[r2SCAN] Li2ZnBr2Cl2 (space group Cmm2, No. 35): ΔE_f = -1.65 eV atom⁻¹
[r2SCAN] LaYRu2Si2 (space group P4mm): mean atomic volume = 20.5 Å³ per atom
[SevenNet-0 (machine-learned potential)] strontium hexafluorogermanate (space group Fm-3m, No. 225), +1.2% biaxial strain in the (111) plane: mean atomic volume = 19.2 Å³ per atom
[PBEsol] V5RuSi2 (space group P-4m2, No. 115): DOS within ~0.2 eV of E_F = 0.504 states/eV per atom, isotropic shear modulus μ (Hill approximation) = 138.0 GPa, E_VRH = 345.2 GPa, elastic constant C11 = 416.4 GPa, elastic constant C12 = 140.9 GPa, elastic constant C13 = 124.3 GPa